{"compound": "MnFe4Pd5", "space_group": "P2/m", "system": "on the lattice of MnFe4Ni5", "method": "r2SCAN+rVV10", "magnetization M [μB per atom]": 1.63}